DFT results

According to r2SCAN+rVV10, Ca2TeBr2 (P-3m1) has a volume of 32.2 Å³ per atom.
According to r2SCAN, Ir4HfBi3O14(10-11) (R-3m) has a surface energy of 1.17 J/m².
At the r2SCAN+rVV10 level, TaFe2Si (Fm-3m) shows a density of 10.82 g/cm³, an energy above competing phases of 99 meV/atom, a cohesive energy of 6.06 eV/atom and a states at Fermi level of 0.26 per eV per atom.
According to AFQMC on the volume (against r2SCAN), ScAgCs2F6 (Fm-3m) has a correction by AFQMC to the volume of -1.6 %.
At the r2SCAN+rVV10 level, SnBeN2 (P21) shows a density of 5.78 g/cm³ and a cohesive energy of 4.72 eV/atom.
According to r2SCAN+rVV10, Hf2PS2 (P-3m1) has a density of 7.28 g/cm³, a cohesive energy of 6.24 eV/atom and a states at Fermi level of 0.263 per eV per atom.
According to r2SCAN+rVV10, Mn4HTe2Br3 (P3m1) has an energy of formation of -0.64 eV per atom.
At the r2SCAN+U level, Cs3FeI3Br2F (Pc) shows a largest atomic moment of 3.67 μB, a magnetisation of 0.00 T and a lead of parallel spins over the best other order of -4.1 meV per magnetic atom.
At the r2SCAN+U level, MnGeO5B (P21/c) shows a volume of 9.1 Å³ per atom.
At the r2SCAN+rVV10 level, AlCu4P2 (P3m1) shows a volume of 14.3 Å³ per atom.
At the r2SCAN, by a search for non-collinear orders level, Ta3Fe7O18 (P312) shows a net moment with spins free to turn of 0.00 μB per formula unit.
According to r2SCAN, RuMn (P-6m2) has a shear modulus of 87 GPa and a Young's modulus of 225 GPa.
At the r2SCAN+rVV10 level, Bi2YSbTe6 (P21/m) shows an energy of formation of -0.57 eV per atom.
According to r2SCAN, Sn2InAu2Si3 (P3m1) has a net moment of 0.00 μB per atom.
At the r2SCAN level, Th2N2Se (P-3m1) shows a net moment of 0.00 μB per atom.
According to r2SCAN, VYSi (Pnma) has a theoretical least direct gap of 0.38 eV and a theoretical band gap with spin-orbit coupling of 0.27 eV.
At the r2SCAN level, GaFeMn2 (Cmcm) shows a density of 7.40 g/cm³, an energy above competing phases of 49 meV/atom, a cohesive energy of 3.60 eV/atom and a states at Fermi level of 0.64 per eV per atom.
At the r2SCAN+rVV10 level, In2ZnCuLiTe5 (P1) shows a net moment of 0.00 μB per atom.
According to r2SCAN, Ca3Ru (R-3m) (remark: the magnetic order is undecided) has a net moment of 0.05 μB per atom.
According to r2SCAN+rVV10, SnTeS4 (P-3m1) has a volume of 23.8 Å³ per atom.
At the r2SCAN level, PdZrSi (Pnma) shows a net moment of 0.00 μB per atom.
According to r2SCAN, GaMn8Ti7 (Pm-3m) has a volume of 14.0 Å³ per atom.
At the r2SCAN+rVV10 level, Bi2InCdRb (P2/m) shows a density of 6.72 g/cm³, an energy above competing phases of 10 meV/atom, a cohesive energy of 2.26 eV/atom and a states at Fermi level of 0.09 per eV per atom.
According to r2SCAN, MnV11N6H2 (Imm2) has a density of 6.10 g/cm³, an energy above competing phases of 93 meV/atom, a cohesive energy of 5.28 eV/atom and a states at Fermi level of 0.45 per eV per atom.